First-principles data

- Mn4FeCoGe2 (P-4m2), superlattice period 2 + 2: MACE-MPA-0 (machine-learned potential) volume 11.9 Å³/atom
- HfSc2Cu (P4/mmm): PET-OMat-S (machine-learned potential) volume 20.2 Å³/atom
- HfZr2N (Cmc21): r2SCAN volume 17.9 Å³/atom
- AuZn2 (Fm-3m): r2SCAN volume 18.2 Å³/atom
- Ti2AlInN (P2/c), 2 + 2 superlattice: r2SCAN volume 15.4 Å³/atom
- dititanium carbide (P-3m1): MACE-MPA-0 (machine-learned potential) volume 13.3 Å³/atom
- HgCdSSe (R3m): Stillinger-Weber (force field) volume 26.4 Å³/atom
- YZrCoNiAl (Pmm2), superlattice period 2 + 2: PET-OMat-S (machine-learned potential) volume 17.3 Å³/atom